Simulation summary

crystal & symmetry & case & method & remark & lowest zone-centre optic mode frequency (negative when imaginary) [1/cm] \\
\hline
Rb$_3$Sb$_2$Cl$_9$ & P321, trigonal & - & DFT-LDA & - & -35.99 \\
LaNaTi2O6 & P4/mmm & - & GGA-PBE & - & -76.60 \\
ordered In$_{0.5}$Ga$_{0.5}$P$_{0.75}$Sb$_{0.25}$ & Cm, monoclinic & - & PET-OMat-S (machine-learned potential) & - & 40.63 \\
ordered W$_{0.75}$Mo$_{0.25}$O$_3$ & I4mm, tetragonal & - & PET-OMat-S (machine-learned potential) & - & -142.4 \\
Ca$_2$SbF & P4/mmm, tetragonal & - & SevenNet-0 (machine-learned potential) & - & 87.39 \\
ordered Ta$_{0.5}$Nb$_{0.5}$Al$_3$ & Cmmm, orthorhombic & (010) plane strained biaxially by -2.25% & MACE-MPA-0 (machine-learned potential) & - & 139.7 \\
Zn5SSe3Te & Imm2 & +1.6% biaxial strain in the (001) plane, other dimensions held & GGA-PBE & - & 47.56 \\
MoSSe & - & free-standing 2D crystal, -1.5% equibiaxial in-plane strain & Stillinger-Weber (force field) & - & 134.7 \\
Ti$_2$CN & P4/mmm, tetragonal & uniaxial strain ε = -0.8% along [100] & PET-MAD-S 1.6 (machine-learned potential) & - & 249.3 \\
CsYSn2O6 & I-42m & - & SevenNet-l3i5 (machine-learned potential) & - & -181.5 \\
Ni$_3$Sn & Fm$\bar{3}$m, cubic & - & GGA-PBE & - & 148.1 \\
GeSi$_{11}$ & Pmm2, orthorhombic & +3% axial strain along [010] at fixed cross-section & GFN1-xTB (tight binding) & - & 81.69 \\
MoSe2 & - & sheet, +0.5% biaxial strain in its plane & CHGNet 0.3.0 (machine-learned potential) & - & 118.6 \\
PdCo3 & Pm-3m & - & GGA-PBEsol & - & 103.8 \\
ordered ZnS$_{0.25}$Se$_{0.5}$Te$_{0.25}$ & Cm, monoclinic & - & PET-OMAD-S (machine-learned potential) & - & 46.67 \\
fluorite-type ScH2 & Fm-3m & +1% biaxial strain in the (001) plane & r2SCAN meta-GGA & - & 978.2 \\
CuPt-ordered InAlP2 & R3m & - & GGA-PBEsol & - & 75.27 \\
Mg$_2$ScGa$_3$O$_8$ & Cm, monoclinic & - & MACE-MPA-0+D3(BJ) (machine-learned potential) & - & 98.61 \\
Co$_7$Cu & C2/m, monoclinic & - & MACE-MPA-0 (machine-learned potential) & - & 130.5 \\
SiGe & P-3m1 & -1.5% uniaxial strain along [0001] & GFN1-xTB (tight binding) & - & 50.33 \\
TaTiIr$_2$ & P4/mmm, tetragonal & - & GGA-PBEsol & - & 90.54 \\
hexagonal Ga2AlBi3 & P63mc & - & PET-OMat-S (machine-learned potential) & - & 19.30 \\
RbCd$_2$AsS & I$\bar{4}$m2, tetragonal & - & PET-OMAD-S (machine-learned potential) & - & 15.46 \\
InGaAlSb$_3$ & Imm2, orthorhombic & +1% axial strain along [001] at fixed cross-section & PET-MAD-S 1.6 (machine-learned potential) & - & 47.59 \\
Ge2PbC3 & P3m1 & - & MACE-MPA-0 (machine-learned potential) & doubtful: it relaxed to a cell whose proportions differ from the given one's by over 8% & 56.77 \\
ordered Al$_{0.5}$Ga$_{0.5}$P & P$\bar{4}$m2, tetragonal & -2.25% axial strain along [110] at fixed cross-section & GFN1-xTB (tight binding) & - & 102.0 \\
ordered SnS$_{0.5}$Se$_{0.5}$ & P4/mmm, tetragonal & uniaxial strain ε = -0.8% along [100] & r2SCAN meta-GGA & - & -118.7 \\
YScInN$_3$ & P3m1, trigonal & shear strain of +2.4% between the [11$\bar{2}$0] and [0001] directions & PET-OMat-S (machine-learned potential) & - & 93.23 \\
Ge$_7$Si$_5$ & P3m1, trigonal & - & PET-OMat-S (machine-learned potential) & - & 45.22 \\
B1 NbC & - & (001) plane strained biaxially by +0.8% & SevenNet-0 (machine-learned potential) & - & 352.9 \\
ZnO & P4/nmm, tetragonal & - & PBE+D3(BJ) & - & -199.5 \\
wurtzite AlN & P6$_3$mc, hexagonal & (0001) plane strained biaxially by -1% & MEAM (force field) & - & 182.7 \\